DFT results

hexagonal Sc₆Sn₂As [P6̄2m] by PBEsol -> lowest optical phonon at the zone centre (negative if imaginary) 89.09 cm⁻¹
tetragonal BaAl₂ZrO₆ [P4/mmm] by SevenNet-0 (machine-learned potential) -> lowest optical phonon at the zone centre (negative if imaginary) -244.2 cm⁻¹
tetragonal CrAl₄ [I4/m] by PBEsol -> lowest optical phonon at the zone centre (negative if imaginary) 215.8 cm⁻¹
trigonal Cs₂La₂TeSe₃ [P3m1] by SevenNet-l3i5 (machine-learned potential) -> lowest optical phonon at the zone centre (negative if imaginary) 24.25 cm⁻¹
tetragonal CaHfN₂ [I4₁/amd] by PET-MAD-S 1.6 (machine-learned potential) -> lowest optical phonon at the zone centre (negative if imaginary) -147.5 cm⁻¹
rhombohedral Co₂TiCu₂ [R3̄m] by EAM (force field) -> lowest optical phonon at the zone centre (negative if imaginary) 60.62 cm⁻¹
rhombohedral ZrTi₂MoN₄ [R3m] by PET-MAD-S 1.6 (machine-learned potential) -> lowest optical phonon at the zone centre (negative if imaginary) 66.96 cm⁻¹
tetragonal Na₂ZnSnSe₄ [I4̄2m] by PBEsol -> lowest optical phonon at the zone centre (negative if imaginary) 63.84 cm⁻¹, mean electronic relative permittivity 7.628, long-wavelength refractive index (mean over directions) 2.762
cubic LiZrCoSi [F4̄3m] by HSEsol -> lowest optical phonon at the zone centre (negative if imaginary) 235.4 cm⁻¹
rhombohedral Fe₂AsBr [R3m] by MACE-MPA-0 (machine-learned potential) (remark: not the ground state; doubtful: it relaxed to a cell whose proportions differ from the given one's by over 8%) -> lowest optical phonon at the zone centre (negative if imaginary) 50.76 cm⁻¹
tetragonal W₂IrPtNi₂ [P4mm] by PET-OMat-S (machine-learned potential) -> lowest optical phonon at the zone centre (negative if imaginary) 72.09 cm⁻¹
tetragonal Hf₅Au₃ [P4/mmm] by HSE06 -> lowest optical phonon at the zone centre (negative if imaginary) 41.73 cm⁻¹
Co2PtPdNi4 [Pmm2] by EAM (force field) -> lowest optical phonon at the zone centre (negative if imaginary) 103.9 cm⁻¹
hexagonal Ag₂B [P6₃/mmc] by HSE06 -> lowest optical phonon at the zone centre (negative if imaginary) 55.25 cm⁻¹
tetragonal CuSbN₂ [I4̄2d] by vdW-DF2 -> lowest optical phonon at the zone centre (negative if imaginary) 75.06 cm⁻¹
tetragonal Na₂HCl [P4/mmm] by rVV10 -> lowest optical phonon at the zone centre (negative if imaginary) -46.81 cm⁻¹